Task: estimate the RPBE result for the (0001) face of Pd3S4 (palladium sulfide) (R-3m).
Answer: E_ads(H) from RPBE 0.07 eV, DFT-RPBE OOH adsorption energy 4.367 eV and RPBE ΔΔE_ads (H − OOH) -4.30 eV

Task: estimate the RPBE result for the (1 1 4) face of Mn5Ga2Ge (manganese gallium germanide) (I4/mmm).
Answer: E_ads(H) from RPBE -0.64 eV, E_ads(N) from RPBE -0.63 eV and ΔE_H* − ΔE_N* (RPBE) -0.014 eV

Q: What does RPBE give for Zr3Cu4Ge2 (zirconium copper germanide) (P-62m)?
A: The E_ads(H) from RPBE is -0.752 eV, the DFT-RPBE CO adsorption energy is -2.16 eV and the RPBE ΔΔE_ads (H − CO) is 1.40 eV.

Task: estimate the RPBE result for the (10-11) face of Y2Mn2Co15 intermetallic (R-3m) (slab: large).
Answer: E_ads(H) from RPBE -0.55 eV, E_ads(S) from RPBE -2.364 eV and ΔE_H* − ΔE_S* (RPBE) 1.82 eV

Task: estimate the RPBE result for the (10-11) face of YCu2P2 (yttrium copper phosphide) (P-3m1).
Answer: E_ads(H) from RPBE -0.083 eV

Task: estimate the RPBE result for the (1 0 0) face of Mn3FeGe2 (manganese iron germanide) (Amm2) (slab: large).
Answer: E_ads(H) from RPBE -0.25 eV, E_ads(S) from RPBE -1.90 eV and ΔE_H* − ΔE_S* (RPBE) 1.65 eV

Q: What does RPBE give for the (0001) surface of Sr3Pd7B2 (R-3m)?
A: The E_ads(H) from RPBE is -0.51 eV.

Task: estimate the RPBE result for the (0 0 1) face of TaReC (tantalum rhenium carbide) (P4/nmm).
Answer: E_ads(H) from RPBE -0.033 eV

Task: estimate the RPBE result for the Ti3P-type Ta3Ge(1 1 0) surface.
Answer: E_ads(H) from RPBE -0.77 eV, DFT-RPBE OH adsorption energy -1.493 eV and RPBE ΔΔE_ads (H − OH) 0.72 eV

Q: What does RPBE give for the (0 1 0) face of Pd3Sn2Sb (palladium tin antimonide) (Cmcm)?
A: The E_ads(H) from RPBE is 0.07 eV.

Q: What does RPBE give for the (1 0 0) face of CoRu3In intermetallic (Cm) (slab: large)?
A: The E_ads(H) from RPBE is -0.40 eV, the E_ads(N) from RPBE is -0.33 eV and the ΔE_H* − ΔE_N* (RPBE) is -0.066 eV.

Q: What does RPBE give for the (114) surface of LiMg6Cu (I4/mmm)?
A: The E_ads(H) from RPBE is -0.334 eV, the DFT-RPBE CO adsorption energy is -0.63 eV and the RPBE ΔΔE_ads (H − CO) is 0.30 eV.

Q: What does RPBE give for the (0001) face of WRu7 intermetallic (P-6m2)?
A: The E_ads(H) from RPBE is -0.55 eV, the DFT-RPBE CO adsorption energy is -1.812 eV and the RPBE ΔΔE_ads (H − CO) is 1.26 eV.

Q: What does RPBE give for the (1 0 0) face of Mn5Ge (manganese germanide) (P21/m) (slab: large) (remark: relaxed again to a volume 11% smaller than its try's)?
A: The E_ads(H) from RPBE is -0.47 eV, the E_ads(Cl) from RPBE is -1.76 eV and the ΔE_H* − ΔE_Cl* (RPBE) is 1.30 eV.

Q: What does RPBE give for the (1 0 1) face of PuRuB2 (plutonium ruthenium boride) (Pnma)?
A: The E_ads(H) from RPBE is -0.74 eV, the E_ads(S) from RPBE is -2.34 eV and the ΔE_H* − ΔE_S* (RPBE) is 1.61 eV.

Task: estimate the RPBE result for the (1 3 0) face of Hf3ZnN (hafnium zinc nitride) (Cmcm).
Answer: E_ads(H) from RPBE -1.01 eV

Q: What does RPBE give for the (1 1 0) face of Zr2Au3 intermetallic (P4/nmm)?
A: The E_ads(H) from RPBE is -0.78 eV, the DFT-RPBE OH adsorption energy is -1.888 eV and the RPBE ΔΔE_ads (H − OH) is 1.10 eV.

Task: estimate the RPBE result for the (2 0 -1) face of Y3PdSi3 (yttrium palladium silicide) (C2/m).
Answer: E_ads(H) from RPBE -0.35 eV

Task: estimate the RPBE result for the AgGeSiP3(0 1 0) surface (Cm).
Answer: E_ads(H) from RPBE -0.18 eV

Q: What does RPBE give for the (101) surface of DyNiSn (Pnma)?
A: The E_ads(H) from RPBE is -0.73 eV, the DFT-RPBE CO adsorption energy is -1.836 eV and the RPBE ΔΔE_ads (H − CO) is 1.10 eV.

Q: What does RPBE give for the (1 1 2) face of SrMg6Si2 (strontium magnesium silicide) (P4/mmm)?
A: The E_ads(H) from RPBE is -0.29 eV.

Task: estimate the RPBE result for Mg2Pd5Sb (magnesium palladium antimonide) (Pbam).
Answer: E_ads(H) from RPBE -0.62 eV

Q: What does RPBE give for YCu4Ge2 (P42/mnm)?
A: The E_ads(H) from RPBE is -0.208 eV, the DFT-RPBE CO adsorption energy is -0.63 eV and the RPBE ΔΔE_ads (H − CO) is 0.42 eV.

Q: What does RPBE give for the Ag2CdSnSe2S2(1 0 0) surface (C2) (remark: relaxed again to a volume 10% larger than its try's)?
A: The E_ads(H) from RPBE is 0.74 eV.

Task: estimate the RPBE result for the CdIn2GeAs4(1 0 2) surface (I-42m) (remark: relaxed again to a volume 9% larger than its try's).
Answer: E_ads(H) from RPBE 0.11 eV

Task: estimate the RPBE result for the (0 1 0) face of Zr3GaN (zirconium gallium nitride) (Cmcm) (slab: large).
Answer: E_ads(H) from RPBE -0.992 eV

Q: What does RPBE give for the fluorite-type AuGa2(1 0 0) surface (remark: relaxed again to a volume 9% larger than its try's)?
A: The E_ads(H) from RPBE is 0.33 eV.

Q: What does RPBE give for the (0 1 0) face of Sm3Pd2Ge3 (samarium palladium germanide) (Cmcm)?
A: The E_ads(H) from RPBE is -0.05 eV.

Task: estimate the RPBE result for the (110) surface of Pd2B (Pnnm).
Answer: E_ads(H) from RPBE -0.14 eV

Task: estimate the RPBE result for the (111) surface of Mn2CoB2 (Cmmm).
Answer: E_ads(H) from RPBE -0.645 eV, DFT-RPBE CO adsorption energy -1.47 eV and RPBE ΔΔE_ads (H − CO) 0.83 eV

Q: What does RPBE give for the (0 0 1) face of SrSn3Sb4 (strontium tin antimonide) (Pnma) (remark: relaxed again to a volume 8% larger than its try's)?
A: The E_ads(H) from RPBE is -0.46 eV, the DFT-RPBE OH adsorption energy is -1.40 eV and the RPBE ΔΔE_ads (H − OH) is 0.94 eV.

Task: estimate the RPBE result for the Dy5BS4(0 0 1) surface (I4/m).
Answer: E_ads(H) from RPBE -0.58 eV